Computed values

IGZO (InGaZnO4) (P2/m, no. 10), (Al_Ga–Zn_Ga) defect complex, Ga and Zn ordered in rows, charge 0, spin 1/2, about Cs symmetry, nucleus: Al with 5 O at 1.81 to 1.93 Å, part of the defect, 1.84 Å from the atom with the most spin; PBEsol on HSE06 geometries (remark: the isotropic part lacks core polarization); isotropic ²⁷Al hyperfine coupling a -16.0 MHz; axial ²⁷Al hyperfine coupling b (A∥ = a + 2b) 0.60 MHz